According to r2SCAN+rVV10, HgZnGa3As3Se2 [Cm, monoclinic] has a V/N of 23.6 Å3/atom.

At the DFT (r2SCAN) level, Ca12Te4O25 [P1, triclinic] shows a mass per unit volume of 4.04 g/cm3, a signed distance to the hull of all other phases (positive above) of 31 meV/atom and a cohesive energy of 5.09 eV per atom.